Computed values

compound  space group  functional  remark  highest optical phonon frequency at Γ [cm⁻¹]
WAlO<sub>4</sub>  C2/m  DFT-PBEsol  without LO-TO splitting  874